amorphous InGaZnO_x (In/Ga/Zn molar ratio 2/3/1), O atom (neighbours Zn at 2.00 Å (which has 4 O), Ga at 2.05 Å (5 O), In at 2.15 Å (6 O), In at 2.32 Å (6 O)), defect-free, quenched sample 2, 1 eV broadening, energy scale calibrated to ZnO's measured peak by LAK with a full core hole on r2SCAN geometries (remark: such values missed their lab check; a learned potential made the glass) => onset of the O K-edge absorption (where the cross-section reaches 0.25 Mb) 532.24 eV, centroid of the O K-edge absorption (over 528 to 548 eV) 538.16 eV, peak energy of the O K-edge absorption (1st of 3 peaks) 534.3 eV, peak energy of the O K-edge absorption (2nd of 3 peaks) 539.6 eV, peak energy of the O K-edge absorption (3rd of 3 peaks) 547.0 eV
amorphous InGaZnO_x (In/Ga/Zn molar ratio 1/3/2), O atom (neighbours Ga at 1.85 Å (which has 4 O), Zn at 1.90 Å (4 O), Zn at 1.91 Å (4 O)), defect-free, quenched sample 6, 1 eV broadening, energy scale calibrated to ZnO's measured peak by LAK with a full core hole on r2SCAN geometries (remark: such values missed their lab check; a learned potential made the glass) => onset of the O K-edge absorption (where the cross-section reaches 0.25 Mb) 532.35 eV, centroid of the O K-edge absorption (over 528 to 548 eV) 538.70 eV, peak energy of the O K-edge absorption (1st of 4 peaks) 535.4 eV, peak energy of the O K-edge absorption (2nd of 4 peaks) 538.4 eV, peak energy of the O K-edge absorption (3rd of 4 peaks) 543.1 eV, peak energy of the O K-edge absorption (4th of 4 peaks) 545.5 eV
underdense amorphous InGaZnO₄ of density 5.24 g/cm³, O atom (neighbours Zn at 1.81 Å (which has 3 O), Ga at 1.84 Å (4 O), In at 2.07 Å (4 O); 2.31 Å from the defect) at an O vacancy (charge +2; the missing O was bonded to 2 In and 2 Zn; nearest metals In at 2.4 Å, Zn at 2.4 Å, Zn at 2.5 Å, In at 2.7 Å and Ga at 3.4 Å), 1 eV broadening, energy scale calibrated to ZnO's measured peak by r2SCAN with half a core hole (remark: such values missed their lab check; a learned potential made the glass) => onset of the O K-edge absorption (where the cross-section reaches 0.25 Mb) 532.53 eV, centroid of the O K-edge absorption (over 528 to 548 eV) 539.04 eV, peak energy of the O K-edge absorption (1st of 2 peaks) 536.6 eV, peak energy of the O K-edge absorption (2nd of 2 peaks) 546.8 eV
amorphous gallium-zinc oxide (1:2 Ga:Zn), O atom (neighbours Ga at 1.80 Å (which has 4 O), Ga at 1.83 Å (4 O), Zn at 1.96 Å (4 O)), defect-free, quenched sample 7, 1 eV broadening, energy scale calibrated to ZnO's measured peak by r2SCAN with a full core hole (remark: such values missed their lab check; a learned potential made the glass) => onset of the O K-edge absorption (where the cross-section reaches 0.25 Mb) 532.80 eV, centroid of the O K-edge absorption (over 528 to 548 eV) 538.84 eV, peak energy of the O K-edge absorption (1st of 2 peaks) 536.9 eV, peak energy of the O K-edge absorption (2nd of 2 peaks) 542.9 eV
amorphous Ga-Zn oxide (Ga:Zn = 5:1), O atom (neighbours Ga at 1.80 Å (which has 4 O), Ga at 1.87 Å (4 O), Ga at 2.17 Å (5 O)), defect-free, quenched sample 5, 1 eV broadening, energy scale calibrated to ZnO's measured peak by LAK with a full core hole on r2SCAN geometries (remark: such values missed their lab check; a learned potential made the glass) => onset of the O K-edge absorption (where the cross-section reaches 0.25 Mb) 532.22 eV, centroid of the O K-edge absorption (over 528 to 548 eV) 538.83 eV, peak energy of the O K-edge absorption (1st of 4 peaks) 534.5 eV, peak energy of the O K-edge absorption (2nd of 4 peaks) 537.2 eV, peak energy of the O K-edge absorption (3rd of 4 peaks) 538.8 eV, peak energy of the O K-edge absorption (4th of 4 peaks) 545.6 eV
amorphous In-Zn oxide (In:Zn = 1:1), O atom (neighbours In at 2.12 Å (which has 5 O), In at 2.14 Å (6 O), In at 2.16 Å (5 O)), defect-free, quenched sample 7, 1 eV broadening, energy scale calibrated to ZnO's measured peak by r2SCAN with half a core hole (remark: such values missed their lab check; a learned potential made the glass) => onset of the O K-edge absorption (where the cross-section reaches 0.25 Mb) 530.74 eV, centroid of the O K-edge absorption (over 528 to 548 eV) 538.05 eV, peak energy of the O K-edge absorption (1st of 3 peaks) 533.0 eV, peak energy of the O K-edge absorption (2nd of 3 peaks) 536.3 eV, peak energy of the O K-edge absorption (3rd of 3 peaks) 539.7 eV
amorphous InGaZnO_x (In/Ga/Zn molar ratio 1/2/1), O atom (neighbours Ga at 1.81 Å (which has 4 O), In at 2.01 Å (5 O), Zn at 2.48 Å (5 O)), defect-free, quenched sample 6, 1 eV broadening, energy scale calibrated to ZnO's measured peak by LAK with a full core hole on r2SCAN geometries (remark: such values missed their lab check; a learned potential made the glass) => onset of the O K-edge absorption (where the cross-section reaches 0.25 Mb) 531.16 eV, centroid of the O K-edge absorption (over 528 to 548 eV) 538.28 eV, peak energy of the O K-edge absorption (1st of 3 peaks) 532.9 eV, peak energy of the O K-edge absorption (2nd of 3 peaks) 535.9 eV, peak energy of the O K-edge absorption (3rd of 3 peaks) 546.9 eV
amorphous indium-zinc oxide (2:1 In:Zn), O atom (neighbours In at 2.15 Å (which has 6 O), In at 2.17 Å (5 O), In at 2.28 Å (6 O), In at 2.37 Å (5 O); 2.5 Å from the defect) at an O vacancy (charge +2; the missing O was bonded to 3 In; nearest metals In at 2.3 Å, In at 2.7 Å, In at 2.8 Å, Zn at 2.9 Å and Zn at 3.0 Å), 1 eV broadening, energy scale calibrated to ZnO's measured peak by r2SCAN with a full core hole (remark: such values missed their lab check; a learned potential made the glass; includes a lasting rearrangement of the glass) => onset of the O K-edge absorption (where the cross-section reaches 0.25 Mb) 531.11 eV, centroid of the O K-edge absorption (over 528 to 548 eV) 538.13 eV, peak energy of the O K-edge absorption (1st of 3 peaks) 533.5 eV, peak energy of the O K-edge absorption (2nd of 3 peaks) 537.7 eV, peak energy of the O K-edge absorption (3rd of 3 peaks) 539.4 eV
amorphous InGaZnO_x (In/Ga/Zn molar ratio 3/1/1), O atom (neighbours Ga at 1.88 Å (which has 5 O), Ga at 2.00 Å (5 O), In at 2.17 Å (6 O)), defect-free, quenched sample 5, 1 eV broadening, energy scale calibrated to ZnO's measured peak by LAK with a full core hole on r2SCAN geometries (remark: such values missed their lab check; a learned potential made the glass) => onset of the O K-edge absorption (where the cross-section reaches 0.25 Mb) 531.90 eV, centroid of the O K-edge absorption (over 528 to 548 eV) 538.12 eV, peak energy of the O K-edge absorption (1st of 2 peaks) 534.1 eV, peak energy of the O K-edge absorption (2nd of 2 peaks) 538.2 eV
amorphous In-Ga-Zn oxide (In:Ga:Zn = 3:2:1), O atom (neighbours In at 2.06 Å (which has 6 O), In at 2.12 Å (5 O), In at 2.13 Å (6 O), In at 2.18 Å (6 O)), defect-free, quenched sample 1, 1 eV broadening, energy scale calibrated to ZnO's measured peak by r2SCAN with a full core hole (remark: such values missed their lab check; a learned potential made the glass) => onset of the O K-edge absorption (where the cross-section reaches 0.25 Mb) 531.79 eV, centroid of the O K-edge absorption (over 528 to 548 eV) 538.67 eV, peak energy of the O K-edge absorption (1st of 3 peaks) 533.7 eV, peak energy of the O K-edge absorption (2nd of 3 peaks) 537.3 eV, peak energy of the O K-edge absorption (3rd of 3 peaks) 540.0 eV
amorphous indium-zinc oxide (5:1 In:Zn), O atom (neighbours In at 2.07 Å (which has 5 O), In at 2.07 Å (6 O), In at 2.26 Å (6 O), In at 2.48 Å (6 O); 2.74 Å from the defect) at an O vacancy (charge +2; the missing O was bonded to 1 In and 2 Zn; nearest metals In at 2.2 Å, Zn at 2.3 Å, Zn at 2.5 Å, In at 3.2 Å and In at 3.7 Å), 1 eV broadening, energy scale calibrated to ZnO's measured peak by LAK with a full core hole on r2SCAN geometries (remark: such values missed their lab check; a learned potential made the glass) => onset of the O K-edge absorption (where the cross-section reaches 0.25 Mb) 530.62 eV, centroid of the O K-edge absorption (over 528 to 548 eV) 538.35 eV, peak energy of the O K-edge absorption (1st of 3 peaks) 533.6 eV, peak energy of the O K-edge absorption (2nd of 3 peaks) 540.1 eV, peak energy of the O K-edge absorption (3rd of 3 peaks) 546.6 eV
amorphous InGaZnO_x (In/Ga/Zn molar ratio 1/3/6), O atom (neighbours Zn at 1.95 Å (which has 4 O), In at 2.11 Å (6 O), In at 2.13 Å (5 O)), defect-free, quenched sample 7, 1 eV broadening, energy scale calibrated to ZnO's measured peak by LAK with a full core hole on r2SCAN geometries (remark: such values missed their lab check; a learned potential made the glass) => onset of the O K-edge absorption (where the cross-section reaches 0.25 Mb) 531.02 eV, centroid of the O K-edge absorption (over 528 to 548 eV) 538.19 eV, peak energy of the O K-edge absorption (1st of 3 peaks) 532.6 eV, peak energy of the O K-edge absorption (2nd of 3 peaks) 537.7 eV, peak energy of the O K-edge absorption (3rd of 3 peaks) 543.5 eV
amorphous indium-zinc oxide (1:3 In:Zn), mean spectrum of 56 random O atoms, defect-free, 1 eV broadening, energy scale calibrated to ZnO's measured peak by LAK with a full core hole on r2SCAN geometries (remark: such values missed their lab check; a learned potential made the glass) => onset of the O K-edge absorption (where the cross-section reaches 0.25 Mb) 531.77 eV, centroid of the O K-edge absorption (over 528 to 548 eV) 538.44 eV, peak energy of the O K-edge absorption (the only peak) 534.3 eV
amorphous InGaZnO_x (In/Ga/Zn molar ratio 4/1/1), O atom (neighbours Ga at 1.85 Å (which has 4 O), In at 2.06 Å (5 O), In at 2.14 Å (5 O); 2.33 Å from the defect) at an O vacancy (charge +2; the missing O was bonded to 2 In and 1 Ga; nearest metals In at 2.5 Å, Ga at 2.6 Å, In at 2.6 Å, In at 3.2 Å and In at 3.5 Å), 1 eV broadening, energy scale calibrated to ZnO's measured peak by r2SCAN with half a core hole (remark: such values missed their lab check; a learned potential made the glass) => onset of the O K-edge absorption (where the cross-section reaches 0.25 Mb) 532.02 eV, centroid of the O K-edge absorption (over 528 to 548 eV) 538.62 eV, peak energy of the O K-edge absorption (1st of 3 peaks) 534.5 eV, peak energy of the O K-edge absorption (2nd of 3 peaks) 538.5 eV, peak energy of the O K-edge absorption (3rd of 3 peaks) 543.8 eV
amorphous gallium-zinc oxide (1:1 Ga:Zn), O atom (of a hydroxyl; neighbours Ga at 1.89 Å (which has 4 O), Zn at 2.01 Å (4 O), Zn at 2.25 Å (4 O); H at 1.011 Å; 1.01 Å from the defect) at interstitial H (charge +1; as a hydroxyl; nearest metals Ga at 2.3 Å, Zn at 2.4 Å, Zn at 2.5 Å, Ga at 2.7 Å and Ga at 2.8 Å), 1 eV broadening, energy scale calibrated to ZnO's measured peak by LAK with a full core hole on r2SCAN geometries (remark: such values missed their lab check; a learned potential made the glass) => onset of the O K-edge absorption (where the cross-section reaches 0.25 Mb) 534.08 eV, centroid of the O K-edge absorption (over 528 to 548 eV) 539.54 eV, peak energy of the O K-edge absorption (the only peak) 539.5 eV
amorphous InGaZnO_x (In/Ga/Zn molar ratio 2/2/1), O atom (neighbours Ga at 1.89 Å (which has 4 O), Zn at 2.00 Å (4 O), Ga at 2.03 Å (5 O), In at 2.24 Å (6 O)), defect-free, quenched sample 7, 1 eV broadening, energy scale calibrated to ZnO's measured peak by r2SCAN with a full core hole (remark: such values missed their lab check; a learned potential made the glass) => onset of the O K-edge absorption (where the cross-section reaches 0.25 Mb) 532.74 eV, centroid of the O K-edge absorption (over 528 to 548 eV) 538.55 eV, peak energy of the O K-edge absorption (1st of 3 peaks) 535.5 eV, peak energy of the O K-edge absorption (2nd of 3 peaks) 538.5 eV, peak energy of the O K-edge absorption (3rd of 3 peaks) 541.9 eV